Relaxed structures from a DFT study of N on O's site near the interface of Al2O3 on GaN(0001)

They can include metastable forms and reference structures, such as a clean host or a free molecule. Learned potentials proposed many of the starting structures, and made any amorphous part.

A periodic cell (Al104Ga150H8N151O157, charge +2, net moment 1 μB), relaxed in HSE06:
570
Lattice="11.037 11.47 0 -11.92 11.47 0 -0.3313 -0.3754 23.6772" pbc="T T T"
N 0.803 10.09 0.047
N -4.065 16.962 0.045
N 0.347 21.55 0.038
N 2.524 4 0.086
N -0.524 4.784 0.148
N -3.615 5.499 0.052
N -3.181 13.924 0.117
N 8.301 13.926 0.127
N 2.087 15.481 0.067
N -0.968 16.251 0.128
N 0.332 1.683 0.203
N 4.741 6.263 0.167
N 6.954 8.55 0.16
N -4.51 8.557 0.154
N -7.574 9.361 0.19
N 3.901 9.365 0.193
N -5.382 11.641 0.234
N 6.097 11.643 0.24
N -0.102 13.16 0.196
N 4.308 17.74 0.181
N 1.683 7.061 0.268
N -1.429 7.836 0.301
N -2.314 10.892 0.289
N 9.148 10.882 0.295
N 1.239 18.533 0.258
N -1.884 19.298 0.303
Ga -8.939 10.622 0.74
Ga -6.767 12.948 0.674
Ga 4.723 12.958 0.677
Ga -9.766 13.657 0.707
Ga 1.72 13.674 0.695
Ga -4.571 15.205 0.677
Ga 6.916 15.208 0.684
Ga -1.004 3.003 0.787
Ga 1.228 5.241 0.815
Ga -1.901 6.007 0.814
Ga -4.923 6.755 0.778
Ga 3.481 7.572 0.826
Ga 0.346 8.359 0.844
Ga -5.812 9.828 0.825
Ga 5.668 9.829 0.831
Ga 2.551 10.633 0.753
Ga -0.504 11.343 0.804
Ga -3.623 12.2 0.85
Ga -1.446 14.479 0.772
Ga -7.611 15.937 0.753
Ga 3.869 15.942 0.751
Ga 0.783 16.714 0.796
Ga -2.348 17.469 0.805
Ga -5.371 18.216 0.774
Ga 3.034 19.044 0.824
Ga -0.107 19.824 0.837
Ga -0.959 22.801 0.801
Ga -2.792 9.087 0.888
Ga 8.677 9.079 0.894
Ga 7.858 12.199 0.862
N 2.107 2.205 2.677
N -0.978 2.975 2.736
N 4.302 4.493 2.715
N -4.949 6.793 2.735
N 6.524 6.79 2.735
N -8.944 10.627 2.706
N 2.542 10.629 2.716
N -0.522 11.381 2.745
N 10.949 11.378 2.745
N -6.742 12.916 2.664
N 4.746 12.919 2.666
N 1.672 13.682 2.666
N -1.422 14.448 2.72
N -4.532 15.202 2.675
N 6.956 15.205 2.683
N 3.865 15.967 2.713
N 0.783 16.739 2.738
N 1.228 5.267 2.756
N -1.866 6.022 2.764
N 3.435 7.566 2.764
N 0.354 8.336 2.78
N -2.755 9.095 2.812
N 8.716 9.094 2.816
N -5.834 9.86 2.761
N 5.647 9.86 2.766
N -3.637 12.167 2.775
N 7.845 12.167 2.788
N -2.314 17.488 2.754
N 2.991 19.038 2.759
N -0.094 19.805 2.771
Ga -8.494 12.409 3.343
Ga 2.992 12.419 3.334
Ga -0.087 13.181 3.347
Ga -6.286 14.688 3.333
Ga 5.197 14.693 3.33
Ga 0.352 1.698 3.366
Ga 2.548 3.975 3.364
Ga -0.538 4.751 3.39
Ga -3.641 5.505 3.361
Ga 4.761 6.272 3.361
Ga 1.673 7.047 3.4
Ga -1.42 7.809 3.393
Ga -4.527 8.575 3.399
Ga 6.952 8.57 3.409
Ga -7.616 9.364 3.366
Ga 3.873 9.361 3.37
Ga 0.797 10.118 3.402
Ga -2.303 10.893 3.385
Ga 9.176 10.887 3.403
Ga -5.418 11.661 3.361
Ga 6.065 11.66 3.37
Ga -3.199 13.962 3.363
Ga 8.283 13.958 3.379
Ga 2.105 15.457 3.353
Ga -0.981 16.227 3.379
Ga -4.085 16.972 3.359
Ga 4.318 17.75 3.355
Ga 1.225 18.519 3.389
Ga -1.867 19.276 3.39
Ga 0.349 21.586 3.402
N 0.344 1.698 5.328
N 2.536 3.985 5.324
N -0.539 4.751 5.346
N -3.634 5.524 5.316
N 4.755 6.289 5.318
N -4.518 8.596 5.343
N -7.619 9.366 5.318
N 3.871 9.36 5.323
N -2.301 10.893 5.333
N -5.409 11.66 5.312
N 6.073 11.658 5.321
N -8.504 12.413 5.305
N 2.984 12.421 5.294
N -0.095 13.181 5.305
N 8.295 13.945 5.339
N -3.187 13.95 5.319
N -6.286 14.7 5.297
N 5.199 14.703 5.292
N 2.096 15.465 5.313
N -0.982 16.231 5.332
N -4.077 16.992 5.312
N 4.315 17.77 5.31
N 1.216 18.52 5.337
N -1.864 19.284 5.34
N 0.336 21.582 5.346
N 1.662 7.047 5.358
N -1.416 7.813 5.355
N 6.96 8.592 5.354
N 0.785 10.113 5.355
N 9.179 10.888 5.353
Ga 4.306 4.501 5.935
Ga -4.954 6.804 5.942
Ga -8.055 7.577 5.939
Ga 3.44 7.573 5.943
Ga -2.744 9.107 5.947
Ga -5.854 9.879 5.946
Ga 2.559 10.644 5.946
Ga -3.64 12.165 5.944
Ga -6.743 12.923 5.944
Ga 4.747 12.928 5.942
Ga -4.523 15.215 5.946
Ga 6.958 15.214 5.947
Ga 3.87 15.978 5.915
Ga -0.094 -0.08 5.995
Ga 2.1 2.206 5.983
Ga -0.972 2.966 5.984
Ga 1.222 5.255 5.98
Ga -1.872 6.019 5.956
Ga 6.528 6.798 5.95
Ga 0.345 8.327 5.982
Ga 8.742 9.097 5.973
Ga 5.637 9.879 5.962
Ga -8.943 10.636 5.971
Ga -0.539 11.409 5.955
Ga 7.842 12.155 5.968
Ga 1.663 13.685 5.957
Ga -1.42 14.449 5.96
Ga 0.777 16.74 5.976
Ga -2.315 17.501 5.958
Ga -0.104 19.798 5.982
N -4.075 3.751 7.9
N 4.294 4.515 7.887
N -1.875 6.016 7.919
N -4.941 6.829 7.893
N 6.536 6.819 7.898
N -8.064 7.589 7.888
N 3.435 7.582 7.901
N -2.726 9.114 7.903
N 8.757 9.101 7.926
N -5.856 9.893 7.895
N 5.63 9.896 7.916
N -8.957 10.641 7.922
N 2.558 10.653 7.896
N -0.53 11.411 7.911
N 7.84 12.148 7.927
N -3.633 12.155 7.899
N -6.756 12.927 7.893
N 4.736 12.935 7.893
N 1.655 13.687 7.921
N -1.416 14.446 7.921
N -4.521 15.218 7.898
N 3.869 15.993 7.862
N 0.768 16.742 7.948
N -2.322 17.502 7.91
N -0.104 19.792 7.937
N -0.085 -0.088 7.954
N 2.088 2.215 7.952
N -0.961 2.964 7.953
N 1.209 5.259 7.959
N 0.349 8.326 7.982
Ga -2.749 2.465 8.526
Ga -3.65 5.533 8.542
Ga -6.726 6.317 8.461
Ga 4.773 6.298 8.49
Ga 1.707 7.026 8.525
Ga -1.462 7.793 8.509
Ga -4.513 8.638 8.493
Ga 6.975 8.623 8.511
Ga -7.626 9.377 8.527
Ga 3.867 9.375 8.533
Ga 0.807 10.162 8.504
Ga -2.292 10.905 8.542
Ga -5.413 11.683 8.534
Ga -3.192 13.939 8.526
Ga -6.296 14.707 8.502
Ga 5.184 14.717 8.498
Ga 2.124 15.47 8.524
Ga 0.344 1.67 8.633
Ga 2.555 3.987 8.577
Ga -0.568 4.752 8.595
Ga -10.698 10.09 8.61
Ga 9.186 10.886 8.582
Ga 6.059 11.689 8.57
Ga -8.507 12.409 8.583
Ga 2.987 12.428 8.564
Ga -0.102 13.18 8.586
Ga -1.022 16.237 8.566
Ga -4.08 17.001 8.551
Ga 1.226 18.537 8.563
Ga -1.863 19.267 8.577
N -6.715 6.345 10.383
N 4.775 6.318 10.416
N -4.477 8.696 10.432
N 6.98 8.671 10.445
N -6.303 14.721 10.432
N 5.176 14.74 10.43
N -2.753 2.48 10.46
N -3.676 5.552 10.518
N -1.434 7.77 10.518
N -7.63 9.392 10.469
N 3.845 9.386 10.48
N 0.823 10.119 10.487
N -2.247 10.911 10.498
N 9.2 10.897 10.537
N -5.422 11.728 10.479
N 6.016 11.744 10.541
N -8.534 12.411 10.542
N 2.952 12.423 10.524
N -3.186 13.94 10.466
N 2.156 15.472 10.488
N -1.048 16.234 10.542
N -4.109 17.001 10.515
N 1.247 18.51 10.548
N -1.862 19.231 10.53
N 0.337 1.637 10.635
N 2.562 4.014 10.557
N -0.6 4.759 10.589
N 1.701 7.036 10.57
N -10.687 10.024 10.575
N -0.106 13.153 10.577
Ga 0.351 8.324 10.727
Ga -4.104 3.729 11.039
Ga -4.995 6.896 11.009
Ga -5.857 9.946 11.048
Ga 3.928 16.056 11.049
Ga 0.773 16.702 10.998
Ga -1.018 2.92 11.13
Ga 4.369 4.553 11.069
Ga 1.2 5.247 11.145
Ga 6.516 6.868 11.055
Ga -8.007 7.607 11.069
Ga 3.509 7.598 11.093
Ga 8.765 9.111 11.092
Ga -2.704 9.159 11.066
Ga 5.635 9.925 11.059
Ga -6.771 12.977 11.147
Ga -1.459 14.432 11.13
Ga -4.542 15.193 11.051
Ga 2.108 2.223 11.215
Ga -1.954 6.014 11.245
Ga -8.953 10.621 11.206
Ga 2.565 10.65 11.192
Ga -0.503 11.35 11.211
Ga -3.644 12.167 11.155
Ga 7.831 12.167 11.154
Ga 4.666 13.035 11.198
Ga 1.668 13.715 11.157
Ga -0.115 19.711 11.243
Ga -11.998 11.263 11.306
Ga -2.389 17.5 11.268
H -3.563 12.08 12.694
H 7.896 12.215 12.697
O 6.6 7.344 12.827
O -4.962 7.46 12.767
O 0.659 16.485 12.831
O -7.626 7.535 12.876
O 3.907 7.472 12.885
O -2.347 9.002 12.938
O 5.352 9.936 12.88
O -6.162 10.055 12.861
O -4.614 14.802 12.869
O 6.84 14.82 12.864
O -7.155 16.165 12.921
O 4.373 16.316 12.877
O -2.855 20.412 12.917
O 0.972 5.124 12.988
O -0.162 10.818 13.021
O -7.065 13.264 12.955
O 4.197 13.559 12.97
O 1.37 13.882 12.994
O 1.826 2.499 13.061
O -1.129 2.928 13.062
O -2.5 6.187 13.139
O -8.943 10.829 13.089
O 2.599 10.865 13.083
O -1.528 14.486 13.07
O -2.872 17.584 13.135
O -0.229 19.298 13.139
O -0.702 22.143 13.099
Al -3.419 7.726 13.523
Al 5.156 14.85 13.744
Al -3.769 19.115 13.662
Al -2.799 2.777 13.839
Al 0.44 3.53 13.807
Al 5.329 8.323 13.808
Al -6.254 8.447 13.77
Al -6.326 14.694 13.751
Al 0.088 15.034 13.774
Al 4.09 6.025 13.894
Al 4.186 10.78 13.94
Al -7.323 11.02 13.924
Al -3.196 14.39 13.88
Al 3.606 17.56 13.899
Al 0.409 17.845 13.925
Al -0.903 9.573 14.045
Al -1.359 20.63 14.071
Al -10.356 11.046 14.318
Al 1.208 11.344 14.305
N -0.434 7.7 14.375
Al 2.521 13.938 14.379
Al 0.806 6.147 14.479
Al -9.132 13.839 14.578
O 2.009 17.683 14.733
O 2.562 6.109 14.79
O -4.406 8.614 14.822
O 6.963 8.593 14.843
O 8.177 12.722 14.758
O -3.27 12.82 14.767
O -0.471 4.906 14.87
Al -2.252 5.567 14.859
O -0.708 16.742 14.856
Al -2.558 17.203 14.919
O 5.129 6.815 15.044
O -6.366 6.915 15.022
O 4.243 9.342 14.982
O -7.192 9.493 14.959
O 5.044 11.905 14.97
O -7.802 14.971 15.019
O 3.687 15.209 14.973
O -1.562 7.399 15.112
O -6.356 11.955 15.063
O -0.061 12.374 15.126
O -2.303 19.089 15.101
O 0.428 0.714 15.188
O -2.646 3.896 15.158
O 9.427 10.209 15.212
O -8.844 12.176 15.209
O 2.58 12.321 15.202
O 6.124 14.391 15.23
O -5.263 14.457 15.236
O -2.944 15.496 15.181
O 0.245 20.998 15.23
O 0.787 9.864 15.256
O -2 10.322 15.258
O 1.008 14.659 15.288
O 1.313 3.088 15.397
Al 9.701 11.92 15.362
Al -1.777 12.09 15.423
Al 6.539 12.587 15.576
Al -4.884 12.671 15.622
O -3.928 5.906 15.659
O -4.365 17.415 15.691
Al 7.944 9.616 15.925
Al -3.478 9.652 15.957
Al -4.941 7.315 16.077
Al 6.504 7.304 16.134
Al -4.076 4.14 16.311
Al -4.453 15.703 16.293
O 0.78 6.274 16.472
Al 2.508 6.447 16.527
O 7.205 11.048 16.537
Al -7.399 12.305 16.529
Al 4.024 12.32 16.477
Al 2.041 18.01 16.464
Al -7.347 9.197 16.647
O -4.192 11.086 16.583
Al 0.255 13.572 16.608
Al 0.617 1.88 16.664
Al -0.24 4.881 16.651
Al 4.044 9.127 16.678
Al -7.558 15.377 16.745
Al 3.874 15.463 16.718
Al -0.535 16.676 16.653
O -1.165 1.392 16.828
O -8.789 8.232 16.822
O 2.517 8.191 16.847
O -1.552 13.062 16.847
O 0.328 18.201 16.793
Al 1.021 9.251 16.876
Al 0.504 20.355 16.872
O -1.74 5.753 17.041
O -3.379 8.224 16.994
O -2.151 17.326 16.989
Al -2.348 19.095 17.023
O 7.925 8.269 17.089
Al -1.797 7.514 17.233
O -5.736 12.924 17.237
O 5.679 12.86 17.189
O 5.282 8.002 17.347
O -6.06 8.089 17.327
O -8.105 13.8 17.323
O 3.385 13.864 17.272
O -0.624 8.824 17.443
O 3.929 10.742 17.427
O -5.998 15.977 17.383
O 5.465 15.99 17.373
O 2.756 16.711 17.402
O -1.205 20.367 17.448
O 3.241 5.163 17.453
O -7.451 10.76 17.491
O -0.263 15.17 17.493
O -0.038 3.448 17.577
O -2.986 3.747 17.777
O -3.406 15.324 17.778
Al -1.922 2.385 18.038
Al -4.767 11.823 18.099
Al 6.684 11.793 18.06
O -10.419 12.795 18.13
O 1.077 12.905 18.101
Al -2.408 13.947 18.062
O -9.949 9.767 18.452
O 1.559 9.901 18.487
Al -2.424 5.245 18.744
O 8.04 12.592 18.745
Al -2.859 16.853 18.721
O -3.408 12.643 18.765
O -1.77 7.179 19.043
Al -6.381 7.688 19.043
Al -8.614 13.763 19.018
Al 2.894 13.816 18.974
O -2.249 18.697 19.043
Al 5.057 7.665 19.079
Al -1.14 9.363 19.121
Al -1.667 20.746 19.138
O 5.875 10.764 19.234
Al -10.395 11.37 19.193
Al 1.117 11.507 19.21
Al -6.035 16.106 19.216
Al 5.444 16.108 19.213
O -2.759 10.1 19.333
Al 4.062 10.646 19.346
O -5.54 10.782 19.278
O -0.609 11.069 19.283
O -1.087 22.456 19.335
Al 0.292 3.405 19.443
O 2.114 3.638 19.376
Al 2.919 5.282 19.387
O -6.823 6.021 19.388
O 4.629 6.003 19.44
O 1.635 6.625 19.361
O -7.715 8.802 19.424
O 3.721 8.802 19.386
O 8.663 10.098 19.388
Al -7.363 10.637 19.386
Al -0.101 14.98 19.364
O 1.733 15.158 19.387
Al 2.49 16.814 19.382
O 1.206 18.106 19.435
O -0.953 2.149 19.538
O -0.763 4.923 19.479
O -1.346 13.714 19.478
O -1.214 16.445 19.454
Al 1.929 8.443 19.633
O -8.521 12.038 19.613
O 2.955 12.091 19.585
O -3.943 5.171 19.718
Al 9.394 11.919 19.705
Al -2.029 12.009 19.693
O -7.124 14.744 19.687
O 4.387 14.738 19.681
O -4.392 16.671 19.719
Al 1.503 19.904 19.657
Al -0.201 6.64 19.86
O -4.96 8.092 19.933
O 6.478 8.089 19.946
Al -4.324 9.677 19.878
Al 7.088 9.681 19.886
Al -0.659 18.142 19.857
O 0.119 8.495 20.073
O -0.338 19.958 20.114
O -10.331 11.148 21.129
O 1.143 11.196 21.137
O 0.523 3.593 21.341
O 3.015 5.138 21.301
O -7.49 10.607 21.336
O 3.95 10.61 21.306
O -5.186 13.564 21.347
O 0.101 15.112 21.301
O 2.614 16.631 21.302
O -2.583 12.105 21.412
O 8.852 12.079 21.431
O 6.296 13.57 21.361
O -9.431 8.625 21.472
O 2.035 8.631 21.456
O -8.524 13.742 21.542
O -6.128 16.24 21.538
O 5.362 16.252 21.537
O -2.514 3.854 21.601
O -0.688 6.309 21.581
O -4.196 9.743 21.638
O 2.974 13.757 21.556
Al -6.681 14.407 21.574
Al 4.804 14.415 21.575
O -2.961 15.323 21.589
O -1.155 17.779 21.58
Al -3.878 5.121 21.682
O -3.447 6.911 21.73
O -6.631 7.641 21.747
O 4.81 7.64 21.742
O -1.425 9.266 21.745
O 7.212 9.752 21.651
Al -8.761 11.904 21.672
Al 2.725 11.932 21.691
Al -4.327 16.595 21.664
O -3.917 18.385 21.738
Al 0.494 9.599 21.785
Al 1.803 15.126 21.848
O -1.913 20.719 21.756
Al 0.03 21.038 21.768
Al 2.23 3.627 21.876
Al -4.834 8.063 21.896
Al 6.615 8.06 21.903
Al -3.579 13.608 21.914
Al 7.905 13.595 21.919
Al -1.315 15.981 21.924
Al -0.873 4.506 21.951
Al 4.461 5.892 21.981
Al -7.811 8.99 22.015
Al 3.651 9 22.018
Al 4.042 17.373 22.004
Al -1.845 7.528 22.156
Al -2.689 10.48 22.152
Al 8.744 10.458 22.157
Al -2.311 18.989 22.157
H -0.026 1.291 22.861
H 1.347 6.71 22.928
H -5.682 11.237 22.892
H 5.81 11.236 22.899
H -0.458 12.764 22.854
H 0.908 18.19 22.917
N -8.833 11.977 23.65
N 2.655 11.984 23.657
N -6.666 14.331 23.653
N 4.821 14.341 23.66
